* H-covered Si(110) with one adatom bound to each topmost Si, etch step (*Si)(*SiH)2SiH + Cl2(g) → (*SiH)2SiHCl + *SiCl (Cl2 breaking the Si-Si back bond), 1.25 nm² supercell: HSE06-D3(BJ)//r2SCAN+rVV10 (remark: not checked against measurements) ΔE_rxn from isolated reactants to product -2.43 eV
* decomposition of surface-bound CHC(O)CCHO to surface-bound CC(O)CCHO and hydrogen adatom on Ir(100): rev-vdW-DF2 (remark: not checked against measurements) ΔE_r (each adsorbed species calculated separately) 0.31 eV
* HfO2(-111) (monoclinic, chlorinated surface, 9.2 Cl/nm²), ligand transfer Cl* + HCOOH → HCOO* + HCl, which hands HCOO to a top Hf atom (originally bonded to 4 O and 3 Cl), surface unit cell of 1.31 nm²: ωB97M-V//r2SCAN+rVV10 (remark: not checked against measurements; a far lower form of the product probably exists; includes the strain of a crowded layer; the product has a lower form) energy of reaction between the separated reactants and the separated products 0.19 eV
* dissociative loss of I from Al(CH3CH(CH2)CH3)3I* to Al(CH3CH(CH2)CH3)3* + I* on Al/Cu-terminated η2-CuAl(001), with b < c < a: rev-vdW-DF2 (remark: this method puts whole depositions too far uphill; a pose with a barely broken bond is lower) ΔE_r (each adsorbed species calculated separately) -0.34 eV